{"formula": "AgHgSBr", "sg": "Pmma", "xc": "r2SCAN+D4", "mass per unit volume [g/cm3]": 6.58, "formation energy with respect to competing phases [meV per atom]": -19, "lab value": "AgHgSBr (orthorhombic): density 6.59 g/cm³ (X-ray density)"}